- Ni3Fe intermetallic (Pmmm): r2SCAN-L magnetization M 1.2 μ_B/atom; vs experimental value: Fe0.25Ni0.75 (Pm-3m): saturation moment per atom 1.22 μB (single crystal, 300 K, atomically ordered, volume magnetization)
- Co7Al2 (P-3m1): BEEF-vdW magnetization M 1.1 μ_B/atom
- β1-potassium hexafluorouranate(IV): HISS magnetization M 0.2 μ_B/atom
- CoNi3Cu4 (P4mm): GGA-PBEsol magnetization M 0.4 μ_B/atom